Formula; Space group; Case; Method; Volume per atom [Å3/atom]
ordered AgCl0.75Br0.25; I-42m; +1.5% uniaxial strain along [001]; DFT (PBEsol); 26.3
Ti2SnS5Se; P3m1; -; rVV10; 21.5